ordered Ga<sub>0.2</sub>Al<sub>0.8</sub>As<sub>0.6</sub>Sb<sub>0.4</sub> [Cm], silicon at the antimony position (site 1 of 2), substituted fraction x = 1/6 by GGA-PBEsol -> substitution energy 0.72 eV
Al2AsSb [P3m1], (11-20) surface, 4.2 Å film by GGA-PBEsol -> electron affinity 3.61 eV